Hf$_{2}$WSi$_{2}$ [#127]; r2SCAN meta-GGA; mass per unit volume: 12.01 g/cm³; energy above the lowest-energy combination of other phases: -8 meV per atom; energy of cohesion: 6.75 eV/atom; density of states at the Fermi energy: 0.25 per eV per atom
Zn$_{2}$GeS$_{4}$ [#121]; r2SCAN meta-GGA; mass per unit volume: 3.70 g/cm³; energy above the lowest-energy combination of other phases: 7 meV per atom; energy of cohesion: 3.39 eV/atom